First-principles data

According to r2SCAN+rVV10, a random substitutional alloy of InGaP (In fraction 0.108) (F$\bar{4}$3m, No. 216) has an energy of formation of -0.49 eV/atom.